First-principles data

When randomly distributed Hf_Ti substitutional defects in TiSi₂ (No. 70) (24.8 per 100 lattice sites, or 74% of the Ti sites) is calculated with PBEsol, the shortest Ti–Ti distance is 3.25 Å, the d_min(Ti–Hf) is 3.23 Å, the d_min(Ti–Si) is 2.55 Å, the shortest Hf–Hf distance is 3.23 Å, the d_min(Hf–Si) is 2.61 Å and the shortest Si–Si distance is 2.50 Å.